At the rev-vdW-DF2//r2SCAN+rVV10 level, an inhibitor layer of (tert-butyl)(dimethylamino)dimethylsilane (bound by SiMe2(tBu)(NMe2) + H* → SiC6H15* + C2H7N) on methylated amorphous SiO2 (a model of SiOCH), with 2.8 Si-CH3 and 1.4 OH per nm² (1.45 nm² cell) (remark: r2SCAN+rVV10 missed its lab check on layers' densities and losses; one more molecule would fit; one patch of a glass that a learned potential made; the slab may have a lower form) shows a saturation packing density, limited by available sites or by a loss of over 0.6 eV in energy gain relative to the first molecule of 0.7 molecules per nm².